Simulation summary

With r2SCAN+rVV10, we obtain for the reaction Ru(EtCp)2 → C14H17Ru* + H* (by C-H scission; Ru(EtCp)2 = bis(ethylcyclopentadienyl)ruthenium) at a full inhibitor layer of (3-aminopropyl)triethoxysilane (bound by APTES → SiC9H22NO3* + ½ H2; 1.3 per nm²) on clean Ru(0001) (1.57 nm² cell) (remark: the inhibitors move aside, over an unknown barrier) a Bader partial charge on the reacting Ru atom in the transition-state structure of 0.06 e, a Bader partial charge on the reacting C atom in the transition-state structure of -0.28 e and a Bader partial charge on the reacting H atom in the transition-state structure of -0.02 e.